- Ruddlesden-Popper Ba5Zr4O13, stress-free: HSE06 on r2SCAN+rVV10 geometries (remark: not checked against measurements) energy relative to 4 perovskite BaZrO3 + 1 rock-salt BaO -204.9 meV per formula unit